First-principles data

Formula & Symmetry & Functional & Remark & Energy relative to the Cm order with 0% unlike pairs [meV/atom] \\
\hline
Ge$_5$SSe$_2$Te$_2$ & P1, no. 1 & DFT (LDA) & doubtful: it includes the strain energy of another functional's geometry & 0.694 \\